{"compound": "bare TiN(100)", "system": "Si atom (bonded to 4 Br, and to N of the surface) of intact adsorbed SiBr4, coverage 0.86 per nm²", "method": "r²SCAN+rVV10", "remark": "partly dissociated, with a bond stretched by over 18%; at best metastable, as a reacted form is lower", "bond distance R(Si–Br) [Å]": 2.67, "d(Si–N_surf) [Å]": 1.88, "height relative to the topmost heavy atom of the surface before adsorption [Å]": 2.3}